Relaxed structures from a DFT study of an adatom of W on free-standing monolayer WSe2 (2H) under 4% biaxial tension

They can include metastable forms and reference structures, such as a clean host or a free molecule. Learned potentials proposed many of the starting structures, and made any amorphous part.

A slab (Se72W37, net moment 4 μB), relaxed in HSE06:
109
Lattice="20.5122 0 0 -10.2561 17.7641 0 0 0 19" pbc="T T F"
Se 6.863 1.98 7.533
Se 1.716 5.007 7.543
Se 5.147 4.952 7.533
Se 3.424 7.923 7.541
Se -5.062 16.745 7.543
Se -1.682 16.766 7.54
Se 3.431 1.98 7.559
Se 10.281 1.984 7.556
Se 13.701 1.987 7.617
Se -0.034 2.132 7.586
Se -1.736 4.945 7.642
Se 8.571 4.948 7.551
Se 11.984 4.943 7.586
Se 15.392 4.919 7.632
Se -3.428 7.895 7.602
Se -0.013 7.908 7.572
Se 6.859 7.91 7.556
Se 10.273 7.906 7.586
Se 13.678 7.896 7.607
Se -5.132 10.846 7.602
Se -1.716 10.851 7.575
Se 1.705 10.862 7.557
Se 5.128 10.861 7.563
Se 8.572 10.871 7.618
Se 11.957 10.869 7.633
Se -6.841 13.786 7.641
Se -3.414 13.797 7.572
Se 0.004 13.809 7.557
Se 3.429 13.822 7.591
Se -8.425 16.667 7.586
Se 1.715 16.773 7.563
Se 17.106 1.912 7.74
Se 6.862 13.836 7.693
Se 10.209 13.857 7.741
Se 5.158 16.787 7.693
Se 8.65 16.836 7.991
W 5.158 2.977 9.148
W 6.881 0.002 9.154
W 10.259 0.001 9.168
W 13.62 0.001 9.223
W 0.416 0.239 9.177
W 8.56 2.967 9.16
W 11.963 2.97 9.202
W 1.734 3.064 9.168
W -3.432 5.949 9.244
W 6.85 5.929 9.16
W 10.264 5.925 9.191
W 13.674 5.924 9.226
W 0.013 5.958 9.205
W 3.443 5.957 9.154
W -5.124 8.884 9.223
W -1.709 8.891 9.203
W 1.711 8.893 9.173
W 5.131 8.883 9.168
W 8.554 8.875 9.202
W 11.968 8.879 9.226
W -6.819 11.816 9.244
W -3.41 11.837 9.203
W 0 11.842 9.18
W 3.407 11.831 9.187
W 6.812 11.794 9.223
W -5.089 14.795 9.205
W -1.698 14.797 9.173
W 1.694 14.798 9.187
W -6.735 17.732 9.168
W -1.725 3.016 9.306
W 15.379 2.968 9.281
W 10.26 11.833 9.281
W -8.506 14.761 9.305
W 5.084 14.777 9.27
W 8.484 14.726 9.434
W 6.739 17.748 9.434
Se 3.458 1.996 10.753
Se 6.854 1.983 10.769
Se 10.243 1.974 10.792
Se 13.629 1.978 10.849
Se 5.146 4.943 10.769
Se 8.544 4.932 10.786
Se 11.951 4.936 10.825
Se 1.765 5.012 10.8
Se -3.411 7.925 10.845
Se 0.016 7.925 10.814
Se 3.429 7.908 10.784
Se 6.831 7.882 10.792
Se 10.251 7.88 10.825
Se 13.676 7.895 10.841
Se -5.098 10.846 10.845
Se 5.091 10.811 10.813
Se 8.528 10.812 10.849
Se -1.696 10.863 10.815
Se 1.701 10.85 10.799
Se -3.384 13.814 10.814
Se -0.008 13.811 10.799
Se 3.355 13.779 10.833
Se -5.032 16.786 10.8
Se -1.692 16.778 10.783
Se 1.653 16.766 10.813
Se -1.704 5.025 10.865
Se 15.369 4.963 10.868
Se 11.983 10.827 10.868
Se 6.708 13.654 10.908
Se -6.755 13.775 10.865
Se 4.923 16.746 10.908
Se 17.063 2.02 10.952
Se 0.08 2.24 10.951
Se 10.282 13.766 10.952
Se -8.274 16.712 10.951
Se 7.864 16.383 11.398
W 9.92 17.568 11.467

A slab (Se72W37, net moment 2 μB), relaxed in HSE06:
109
Lattice="20.5122 0 0 -10.2561 17.7641 0 0 0 19" pbc="T T F"
Se -4.897 16.662 7.203
Se 8.331 16.677 7.21
Se 6.88 1.992 7.317
Se 10.275 1.991 7.31
Se 13.655 1.992 7.311
Se 17.048 1.998 7.319
Se -0.051 2.088 7.268
Se 3.449 2.075 7.278
Se 1.705 4.953 7.349
Se 8.561 4.967 7.34
Se 11.964 4.971 7.34
Se 15.366 4.97 7.34
Se 1.711 10.819 7.346
Se 0.023 13.77 7.321
Se 3.404 13.772 7.321
Se -1.599 16.736 7.284
Se 5.027 16.74 7.284
Se 1.713 16.753 7.3
Se -1.742 4.946 7.353
Se 5.154 4.937 7.351
Se -3.429 7.907 7.364
Se -0.006 7.88 7.358
Se 3.424 7.877 7.359
Se 6.846 7.904 7.363
Se 10.263 7.933 7.372
Se 13.667 7.934 7.373
Se -1.704 10.831 7.36
Se 5.127 10.832 7.359
Se -5.133 10.876 7.39
Se 8.554 10.876 7.388
Se 11.967 10.908 7.416
Se -3.384 13.774 7.365
Se 6.812 13.78 7.364
Se -6.921 13.916 7.57
Se 10.346 13.918 7.569
Se -8.541 16.887 7.727
W 3.876 0.106 8.81
W 20.078 0.131 8.813
W 13.639 -0.002 8.921
W 5.145 2.953 8.945
W 8.578 2.977 8.935
W 11.964 2.978 8.936
W 15.349 2.982 8.937
W 18.779 2.963 8.948
W -1.647 14.785 8.943
W 1.713 14.78 8.935
W 5.074 14.788 8.943
W -3.279 17.732 8.892
W 6.704 17.739 8.893
W 0.041 17.761 8.92
W 1.69 2.996 8.966
W -0.011 5.91 8.973
W 3.425 5.903 8.972
W 6.851 5.927 8.972
W 10.261 5.942 8.967
W 13.667 5.943 8.968
W 17.074 5.932 8.974
W -5.124 8.892 8.994
W -1.706 8.868 8.981
W 1.71 8.858 8.973
W 5.126 8.866 8.979
W 8.541 8.89 8.992
W 11.965 8.909 9.004
W -6.81 11.83 9.047
W -3.39 11.822 8.993
W 0.015 11.817 8.964
W 3.409 11.818 8.963
W 6.813 11.825 8.99
W 10.231 11.83 9.045
W -5.02 14.826 9
W 8.448 14.833 9
W -8.543 14.94 9.366
W -8.537 17.695 10.129
Se 6.892 1.951 10.526
Se 10.274 1.974 10.547
Se 13.655 1.975 10.548
Se 17.035 1.957 10.529
Se -1.62 16.767 10.55
Se 1.713 16.766 10.548
Se 5.047 16.77 10.55
Se 0.006 1.968 10.629
Se 3.39 1.961 10.616
Se -1.734 4.922 10.582
Se 1.705 4.943 10.591
Se 5.147 4.912 10.579
Se 8.563 4.932 10.577
Se 11.963 4.938 10.574
Se 15.363 4.935 10.579
Se -3.418 7.891 10.602
Se 0 7.876 10.594
Se 3.419 7.872 10.592
Se 6.835 7.887 10.6
Se 10.254 7.899 10.604
Se 13.674 7.9 10.605
Se -5.085 10.84 10.633
Se -1.68 10.837 10.599
Se 1.712 10.832 10.587
Se 5.103 10.837 10.597
Se 8.505 10.84 10.631
Se -3.328 13.808 10.596
Se 0.032 13.797 10.571
Se 3.394 13.798 10.57
Se 6.755 13.812 10.594
Se -4.929 16.808 10.567
Se 8.362 16.818 10.562
Se 11.965 10.861 10.65
Se -6.678 13.789 10.683
Se 10.102 13.789 10.681
Se -8.551 16.046 11.797

A slab (Se72W37, charge -2, net moment 4 μB), relaxed in HSE06:
109
Lattice="20.5122 0 0 -10.2561 17.7641 0 0 0 19" pbc="T T F"
Se 3.424 1.978 7.102
Se 6.838 1.976 7.087
Se 10.256 1.976 7.078
Se 13.675 1.976 7.087
Se 17.089 1.978 7.102
Se -1.712 4.931 7.099
Se 1.712 4.931 7.099
Se 5.128 4.936 7.087
Se 8.547 4.936 7.077
Se 11.965 4.936 7.077
Se 15.384 4.936 7.087
Se -3.418 7.898 7.08
Se 0 7.892 7.087
Se 3.419 7.898 7.08
Se 6.838 7.896 7.078
Se 10.256 7.896 7.077
Se 13.675 7.896 7.078
Se -5.127 10.857 7.08
Se -1.709 10.858 7.079
Se 1.709 10.858 7.079
Se 5.127 10.856 7.08
Se 8.547 10.857 7.087
Se 11.965 10.857 7.087
Se -6.843 13.818 7.099
Se -3.423 13.821 7.087
Se 0 13.818 7.079
Se 3.423 13.821 7.087
Se 6.843 13.818 7.099
Se 10.256 13.812 7.102
Se -5.13 16.783 7.099
Se -1.708 16.779 7.08
Se 1.708 16.779 7.08
Se 5.131 16.783 7.099
Se 0 1.948 7.19
Se -8.569 16.792 7.189
Se 8.569 16.792 7.189
W 3.457 0.029 8.73
W 6.848 0 8.699
W 10.256 0.003 8.691
W 13.664 0 8.699
W 17.056 0.029 8.73
W 1.752 2.981 8.73
W 5.135 2.966 8.705
W 8.551 2.965 8.691
W 11.962 2.965 8.691
W 15.378 2.966 8.705
W 18.761 2.981 8.73
W -3.422 5.933 8.699
W 0 5.925 8.707
W 3.423 5.933 8.699
W 6.842 5.925 8.691
W 10.256 5.923 8.689
W 13.671 5.925 8.691
W -5.128 8.883 8.69
W -1.71 8.887 8.692
W 1.711 8.887 8.692
W 5.129 8.883 8.69
W 8.547 8.878 8.691
W 11.965 8.879 8.691
W -6.831 11.835 8.699
W -3.417 11.842 8.692
W 0 11.845 8.69
W 3.417 11.842 8.692
W 6.831 11.835 8.699
W 10.256 11.836 8.705
W -5.126 14.804 8.707
W -1.706 14.805 8.692
W 1.706 14.805 8.692
W 5.126 14.804 8.707
W 8.551 14.758 8.73
W 11.961 14.758 8.73
W 0 0 8.842
Se 3.452 1.994 10.345
Se 6.851 1.978 10.308
Se 10.256 1.977 10.303
Se 13.661 1.978 10.308
Se 17.061 1.994 10.345
Se 5.138 4.947 10.308
Se 8.55 4.938 10.302
Se 11.962 4.938 10.302
Se 15.375 4.947 10.309
Se -1.723 4.966 10.325
Se 1.723 4.966 10.325
Se -3.421 7.906 10.306
Se 0 7.906 10.307
Se 3.422 7.906 10.306
Se 6.838 7.896 10.302
Se 10.256 7.893 10.302
Se 13.674 7.896 10.302
Se 8.542 10.843 10.308
Se 11.97 10.843 10.308
Se -5.121 10.85 10.306
Se -1.707 10.859 10.303
Se 1.707 10.859 10.303
Se 5.122 10.85 10.306
Se -6.818 13.791 10.324
Se -3.41 13.814 10.307
Se 0 13.816 10.304
Se 3.411 13.813 10.307
Se 6.818 13.791 10.324
Se 10.256 13.78 10.345
Se -5.095 16.775 10.325
Se -1.7 16.777 10.306
Se 1.7 16.777 10.306
Se 5.095 16.775 10.325
Se 0 2.087 10.39
Se -8.449 16.722 10.391
Se 8.449 16.722 10.391
W 0 0.001 11.923

A slab (Se72W37, charge +2, net moment 2 μB), relaxed in r2SCAN+rVV10:
109
Lattice="20.5869 0 0 -10.2934 17.8287 0 0 0 19" pbc="T T F"
Se 8.405 16.737 7.587
Se 15.389 4.967 7.735
Se 13.693 7.905 7.725
Se -3.438 7.968 7.708
Se 11.995 10.843 7.734
Se -5.112 10.867 7.708
Se -1.678 10.917 7.736
Se 10.245 1.982 7.803
Se 13.685 1.99 7.769
Se 17.131 2.055 7.756
Se -0.061 2.235 7.784
Se 8.524 4.921 7.815
Se 11.956 4.937 7.766
Se 1.712 4.997 7.823
Se -1.754 5.067 7.759
Se 3.446 7.927 7.8
Se 6.839 7.881 7.802
Se 10.253 7.885 7.766
Se 0.019 7.969 7.757
Se 1.751 10.918 7.769
Se 5.163 10.893 7.785
Se 8.566 10.857 7.769
Se -6.783 13.776 7.759
Se 6.882 13.842 7.774
Se 10.345 13.808 7.756
Se -3.383 13.861 7.757
Se 0.037 13.886 7.769
Se 3.462 13.884 7.777
Se -8.391 16.66 7.786
Se -5.11 16.813 7.823
Se -1.705 16.849 7.8
Se 1.721 16.853 7.785
Se 5.136 16.868 7.774
Se 6.78 1.986 7.86
Se 5.111 4.878 7.86
Se 3.316 1.914 8
W 0.025 0.018 8.848
W 17.186 0.061 9.345
W 17.09 6.021 9.344
W 15.429 8.908 9.336
W 13.759 11.79 9.344
W 8.645 14.852 9.345
W 10.304 0.003 9.42
W 13.725 0.024 9.402
W 11.979 2.973 9.403
W 15.405 2.999 9.376
W 18.769 3.139 9.425
W 10.261 5.924 9.406
W 13.685 5.946 9.364
W -0.021 6.024 9.406
W 3.426 5.964 9.447
W -1.72 8.946 9.357
W 1.725 8.947 9.399
W 5.155 8.922 9.42
W 8.564 8.887 9.403
W 11.992 8.878 9.364
W 10.299 11.842 9.376
W -3.405 11.866 9.357
W 0.027 11.901 9.382
W 3.457 11.906 9.402
W 6.884 11.874 9.402
W 12.103 14.684 9.425
W -5.087 14.798 9.407
W -1.682 14.849 9.399
W 1.746 14.87 9.402
W 5.184 14.878 9.393
W -3.416 17.813 9.447
W 5.074 2.93 9.52
W 8.54 2.957 9.453
W 6.831 5.917 9.452
W 1.586 3.12 9.567
W -6.798 17.642 9.567
Se 8.852 16.997 10.812
W 0.921 0.533 10.956
Se 10.287 1.977 11.048
Se 13.709 2.003 11.019
Se 17.112 2.03 11.002
Se 11.992 4.957 11.016
Se 15.399 4.989 10.984
Se -1.831 5.144 11.004
Se 6.856 7.92 11.048
Se 10.289 7.907 11.016
Se 13.715 7.918 10.979
Se -3.46 7.975 10.975
Se -0.019 8 11.013
Se 3.432 7.97 11.043
Se -5.116 10.845 10.975
Se 12.02 10.841 10.984
Se -1.699 10.904 10.99
Se 1.733 10.925 11.019
Se 5.165 10.914 11.032
Se 8.589 10.871 11.019
Se -6.754 13.671 11.004
Se -3.375 13.812 11.013
Se 10.314 13.804 11.002
Se 0.035 13.866 11.019
Se 3.472 13.89 11.023
Se 6.927 13.901 10.99
Se -1.675 16.816 11.043
Se 1.741 16.844 11.032
Se 5.209 16.877 10.99
Se 6.839 1.956 11.095
Se 5.114 4.945 11.095
Se 8.565 4.945 11.062
Se 1.698 5.124 11.096
Se -5.006 16.737 11.096
Se 3.251 1.876 11.211
Se -0.217 2.636 11.413
Se -8.12 16.324 11.412

A slab (Se72W37, charge +2, net moment 2 μB), relaxed in rev-vdW-DF2:
109
Lattice="20.6193 0 0 -10.3097 17.8569 0 0 0 19" pbc="T T F"
Se 8.413 16.762 7.565
Se 13.708 1.993 7.748
Se 17.163 2.057 7.736
Se 11.974 4.945 7.744
Se 15.413 4.972 7.712
Se -1.755 5.069 7.739
Se 10.269 7.898 7.744
Se 13.714 7.918 7.703
Se -3.443 7.979 7.686
Se 0.019 7.979 7.736
Se -5.121 10.885 7.686
Se -1.682 10.933 7.715
Se 1.753 10.934 7.748
Se 8.58 10.875 7.748
Se 12.013 10.862 7.712
Se -6.798 13.803 7.739
Se 10.363 13.835 7.736
Se -3.39 13.883 7.736
Se 0.036 13.908 7.748
Se 6.788 1.988 7.84
Se 10.26 1.984 7.781
Se -0.054 2.235 7.753
Se 5.116 4.885 7.84
Se 8.536 4.928 7.793
Se 1.714 5.001 7.804
Se 3.45 7.938 7.78
Se 6.849 7.893 7.781
Se 5.171 10.91 7.765
Se 3.467 13.906 7.756
Se 6.894 13.865 7.754
Se -8.402 16.694 7.754
Se -5.121 16.84 7.804
Se -1.71 16.876 7.78
Se 1.724 16.88 7.764
Se 5.145 16.895 7.754
Se 3.313 1.913 7.987
W 0.021 0.013 8.845
W 17.217 0.061 9.34
W 17.115 6.027 9.336
W 15.452 8.921 9.328
W 13.777 11.809 9.336
W 8.661 14.88 9.341
W 10.32 0.003 9.414
W 13.747 0.025 9.396
W 8.553 2.962 9.446
W 11.998 2.977 9.396
W 15.431 3.004 9.37
W -1.81 3.133 9.418
W 6.841 5.926 9.446
W 10.277 5.933 9.399
W -0.022 6.031 9.402
W 3.429 5.973 9.443
W 13.706 5.955 9.356
W 5.162 8.936 9.415
W 8.577 8.902 9.397
W 12.01 8.892 9.356
W -1.724 8.959 9.351
W 1.726 8.96 9.393
W -3.413 11.884 9.351
W 0.026 11.92 9.375
W 3.462 11.925 9.396
W 6.895 11.893 9.397
W 10.317 11.862 9.37
W -8.501 14.723 9.419
W -5.098 14.822 9.402
W -1.687 14.872 9.393
W 1.748 14.893 9.396
W 5.192 14.902 9.387
W -3.423 17.841 9.443
W 5.081 2.934 9.515
W 1.58 3.124 9.568
W -6.814 17.664 9.568
Se 8.863 17.022 10.826
W 0.937 0.542 10.958
Se 13.732 2.007 11.027
Se 17.141 2.031 11.012
Se 12.011 4.965 11.023
Se 15.424 4.996 10.992
Se -1.835 5.148 11.01
Se 10.306 7.92 11.023
Se 13.737 7.931 10.987
Se -3.466 7.986 10.982
Se -0.022 8.012 11.023
Se -5.127 10.862 10.982
Se -1.704 10.921 10.998
Se 1.734 10.942 11.027
Se 5.173 10.932 11.041
Se 8.604 10.888 11.027
Se 12.039 10.859 10.993
Se -6.769 13.694 11.011
Se -3.382 13.832 11.023
Se 10.33 13.829 11.012
Se 0.034 13.888 11.027
Se 3.477 13.912 11.032
Se 6.939 13.923 10.998
Se 1.744 16.871 11.041
Se 5.217 16.905 10.998
Se 6.851 1.958 11.104
Se 10.304 1.981 11.056
Se 5.121 4.954 11.105
Se 8.579 4.953 11.07
Se 1.697 5.134 11.109
Se 6.867 7.933 11.056
Se 3.436 7.983 11.053
Se -5.015 16.76 11.109
Se -1.678 16.842 11.053
Se 3.266 1.886 11.218
Se -0.22 2.642 11.435
Se -8.132 16.346 11.435

A slab (Se72W37, charge +1, net moment 1 μB), relaxed in rev-vdW-DF2:
109
Lattice="20.6193 0 0 -10.3097 17.8569 0 0 0 19" pbc="T T F"
Se 8.417 16.764 7.557
Se 13.715 1.989 7.746
Se 17.168 2.048 7.734
Se -0.042 2.215 7.728
Se 11.976 4.943 7.735
Se -1.749 5.049 7.731
Se 15.417 4.967 7.703
Se 10.269 7.9 7.735
Se 13.714 7.918 7.695
Se -3.442 7.975 7.673
Se 0.018 7.976 7.724
Se -5.125 10.889 7.673
Se -1.683 10.933 7.703
Se 1.753 10.934 7.738
Se 8.58 10.883 7.746
Se 12.01 10.868 7.703
Se -6.812 13.819 7.731
Se 10.357 13.844 7.734
Se -3.394 13.885 7.724
Se 0.036 13.908 7.738
Se -8.414 16.714 7.729
Se 6.786 1.986 7.833
Se 10.263 1.983 7.774
Se 5.113 4.884 7.833
Se 8.536 4.928 7.787
Se 1.711 4.991 7.802
Se 3.449 7.937 7.772
Se 6.849 7.896 7.774
Se 5.172 10.914 7.758
Se 3.472 13.909 7.754
Se 6.902 13.878 7.756
Se -5.132 16.844 7.802
Se -1.711 16.875 7.772
Se 1.728 16.879 7.758
Se 5.16 16.895 7.756
Se 3.306 1.909 7.986
W 0.004 0.004 8.874
W 13.71 5.951 9.347
W 17.12 6.023 9.324
W 12.009 8.898 9.347
W 15.454 8.923 9.315
W -1.723 8.956 9.337
W 13.776 11.815 9.324
W -3.415 11.887 9.337
W 10.32 0.001 9.406
W 13.751 0.017 9.393
W 17.219 0.067 9.352
W 8.553 2.959 9.437
W 12 2.978 9.389
W 15.434 3.003 9.366
W -1.794 3.106 9.41
W 6.839 5.928 9.437
W 10.279 5.934 9.39
W -0.023 6.029 9.391
W 3.429 5.971 9.434
W 5.161 8.937 9.406
W 8.579 8.903 9.389
W 1.723 8.96 9.382
W 0.024 11.918 9.363
W 3.462 11.922 9.388
W 6.89 11.9 9.393
W 10.318 11.865 9.367
W -8.517 14.75 9.41
W -5.1 14.823 9.391
W -1.689 14.869 9.382
W 1.746 14.894 9.388
W 5.193 14.903 9.387
W 8.667 14.879 9.352
W -3.424 17.84 9.434
W 5.078 2.932 9.508
W 1.57 3.111 9.567
W -6.831 17.661 9.567
Se 8.856 17.018 10.842
W 0.935 0.541 10.979
Se 10.305 1.979 11.046
Se 13.733 2.005 11.02
Se 17.144 2.027 11.012
Se 12.014 4.965 11.014
Se 15.43 4.996 10.983
Se -1.831 5.135 10.995
Se 6.867 7.934 11.047
Se 10.307 7.922 11.014
Se 13.739 7.932 10.972
Se -3.464 7.983 10.968
Se -0.025 8.01 11.01
Se 3.433 7.983 11.041
Se -5.129 10.866 10.968
Se -1.706 10.919 10.984
Se 1.731 10.941 11.016
Se 5.17 10.931 11.035
Se 8.603 10.891 11.02
Se 12.042 10.864 10.983
Se -6.779 13.705 10.995
Se -3.385 13.831 11.01
Se 10.327 13.834 11.012
Se 0.031 13.886 11.016
Se 3.474 13.91 11.024
Se 6.936 13.919 11.003
Se -1.68 16.838 11.041
Se 1.742 16.869 11.035
Se 5.213 16.904 11.003
Se 6.85 1.957 11.096
Se 5.12 4.954 11.096
Se 8.578 4.953 11.058
Se 1.693 5.13 11.098
Se -5.02 16.758 11.099
Se 3.273 1.89 11.211
Se -0.221 2.64 11.443
Se -8.134 16.347 11.442

A slab (Se72W37), relaxed in r2SCAN+rVV10:
109
Lattice="20.5869 0 0 -10.2934 17.8287 0 0 0 19" pbc="T T F"
Se 8.356 16.71 7.565
Se -3.435 7.965 7.739
Se -5.113 10.871 7.739
Se 10.243 1.98 7.837
Se 13.687 1.987 7.801
Se 17.136 2.053 7.784
Se -0.045 2.222 7.817
Se 11.956 4.936 7.799
Se 15.394 4.964 7.766
Se -1.742 5.055 7.793
Se 3.445 7.931 7.835
Se 6.836 7.88 7.837
Se 10.253 7.886 7.799
Se 13.694 7.906 7.759
Se 0.018 7.971 7.787
Se 11.996 10.85 7.766
Se -1.677 10.917 7.763
Se 1.75 10.919 7.796
Se 5.161 10.894 7.813
Se 8.564 10.859 7.801
Se -6.787 13.793 7.793
Se 6.88 13.843 7.799
Se 10.346 13.813 7.784
Se -3.381 13.859 7.787
Se 0.038 13.885 7.796
Se 3.462 13.884 7.805
Se -8.392 16.679 7.818
Se -1.702 16.846 7.835
Se 1.722 16.851 7.813
Se 5.135 16.865 7.799
Se 6.768 1.977 7.906
Se 5.097 4.872 7.906
Se 8.518 4.918 7.854
Se 1.712 4.999 7.869
Se -5.108 16.811 7.869
Se 3.279 1.893 8.085
W 10.247 17.802 8.865
W 13.724 0.016 9.429
W 17.182 0.058 9.367
W 11.979 2.972 9.434
W 15.405 2.994 9.405
W 10.26 5.923 9.439
W 13.689 5.942 9.394
W -0.018 6.038 9.443
W 17.099 6.018 9.374
W -1.718 8.95 9.385
W 8.563 8.888 9.434
W 11.991 8.883 9.394
W 15.431 8.909 9.364
W 1.721 8.955 9.428
W 10.296 11.844 9.405
W 13.762 11.799 9.374
W -3.401 11.866 9.385
W 0.028 11.902 9.408
W 3.457 11.905 9.429
W 6.876 11.877 9.429
W -5.073 14.794 9.443
W -1.678 14.842 9.428
W 1.746 14.869 9.429
W 5.179 14.876 9.416
W 8.641 14.851 9.367
W 8.537 2.95 9.487
W 18.774 3.125 9.455
W 6.824 5.917 9.487
W 3.421 5.978 9.488
W 5.153 8.929 9.451
W 12.093 14.696 9.456
W -3.406 17.802 9.488
W 0.016 17.827 9.451
W 5.062 2.922 9.565
W 1.558 3.161 9.652
W -6.775 17.598 9.652
Se 8.847 16.993 10.831
W 0.961 0.555 10.893
Se 13.712 1.997 11.045
Se 17.114 2.014 11.028
Se 11.994 4.955 11.045
Se 15.407 4.984 11.01
Se -1.824 5.134 11.033
Se 10.288 7.909 11.044
Se 13.717 7.92 11.004
Se -3.456 7.973 11
Se -0.024 8.013 11.044
Se -5.117 10.849 11
Se -1.698 10.905 11.016
Se 1.732 10.93 11.045
Se 8.586 10.876 11.045
Se 12.02 10.851 11.01
Se -6.759 13.682 11.033
Se -3.366 13.802 11.044
Se 10.302 13.814 11.028
Se 0.039 13.863 11.046
Se 3.472 13.89 11.047
Se 6.925 13.9 11.016
Se 5.208 16.875 11.016
Se 6.837 1.949 11.133
Se 10.289 1.974 11.078
Se 5.107 4.947 11.133
Se 8.561 4.942 11.091
Se 6.854 7.924 11.077
Se 3.431 7.986 11.075
Se 5.163 10.92 11.062
Se -1.662 16.807 11.075
Se 1.745 16.839 11.062
Se 3.264 1.884 11.244
Se 1.691 5.168 11.153
Se -4.971 16.709 11.153
Se -0.204 2.629 11.435
Se -8.119 16.338 11.435

A slab (Se72W37), relaxed in rev-vdW-DF2:
109
Lattice="20.6193 0 0 -10.3097 17.8569 0 0 0 19" pbc="T T F"
Se 8.362 16.732 7.544
Se 15.42 4.969 7.741
Se 13.715 7.919 7.733
Se -3.44 7.976 7.713
Se -5.122 10.89 7.713
Se -1.681 10.934 7.738
Se 12.013 10.87 7.741
Se 10.258 1.983 7.814
Se 13.71 1.989 7.778
Se 17.17 2.054 7.764
Se -0.036 2.219 7.795
Se 8.531 4.925 7.83
Se 11.975 4.944 7.774
Se 1.714 5.003 7.85
Se -1.741 5.057 7.772
Se 3.449 7.942 7.813
Se 6.846 7.893 7.814
Se 10.269 7.899 7.774
Se 0.019 7.981 7.764
Se 1.752 10.935 7.773
Se 5.168 10.911 7.79
Se 8.578 10.879 7.778
Se -6.8 13.821 7.772
Se 10.363 13.843 7.764
Se -3.388 13.882 7.764
Se 0.036 13.907 7.773
Se 3.465 13.905 7.781
Se 6.888 13.864 7.778
Se -8.407 16.716 7.795
Se -5.12 16.84 7.85
Se -1.707 16.873 7.813
Se 1.723 16.877 7.79
Se 5.141 16.891 7.778
Se 6.776 1.979 7.884
Se 5.102 4.879 7.884
Se 3.275 1.891 8.073
W 10.25 17.823 8.873
W 13.744 0.016 9.422
W 17.21 0.052 9.361
W 11.999 2.976 9.424
W 15.431 2.998 9.396
W -1.804 3.123 9.45
W 10.277 5.933 9.429
W -0.017 6.047 9.437
W 13.711 5.951 9.383
W 17.126 6.026 9.362
W 5.161 8.943 9.442
W 8.577 8.903 9.424
W 12.01 8.899 9.383
W 15.455 8.923 9.352
W -1.722 8.963 9.374
W 1.723 8.968 9.42
W 13.781 11.818 9.362
W -3.409 11.884 9.374
W 0.026 11.92 9.399
W 3.46 11.924 9.42
W 6.886 11.895 9.422
W 10.312 11.865 9.396
W -8.507 14.734 9.45
W -5.082 14.819 9.437
W -1.682 14.865 9.42
W 1.746 14.892 9.42
W 5.184 14.898 9.409
W 8.65 14.879 9.361
W 0.016 17.855 9.442
W 8.55 2.955 9.478
W 6.834 5.928 9.478
W 3.425 5.988 9.482
W -3.412 17.829 9.482
W 5.069 2.927 9.559
W 1.558 3.169 9.653
W -6.786 17.622 9.653
W 0.964 0.557 10.907
Se 8.847 17.012 10.854
Se 17.144 2.015 11.034
Se 12.014 4.964 11.049
Se 15.433 4.991 11.015
Se -1.828 5.141 11.039
Se 10.306 7.923 11.049
Se 13.74 7.933 11.007
Se -3.462 7.985 11.004
Se -5.126 10.866 11.004
Se -1.702 10.922 11.021
Se 12.039 10.87 11.015
Se -6.771 13.704 11.039
Se 10.317 13.84 11.034
Se 6.932 13.92 11.023
Se 5.212 16.901 11.023
Se 6.85 1.952 11.14
Se 10.306 1.977 11.083
Se 13.734 2.001 11.051
Se 5.115 4.956 11.14
Se 8.576 4.951 11.096
Se 6.865 7.937 11.083
Se -0.026 8.026 11.051
Se 3.436 8 11.082
Se 1.733 10.947 11.052
Se 5.169 10.937 11.068
Se 8.6 10.894 11.051
Se -3.372 13.821 11.051
Se 0.037 13.884 11.052
Se 3.474 13.911 11.054
Se -1.664 16.832 11.082
Se 1.746 16.865 11.068
Se 1.693 5.183 11.167
Se -4.974 16.732 11.167
Se 3.274 1.89 11.252
Se -0.205 2.641 11.456
Se -8.125 16.359 11.456
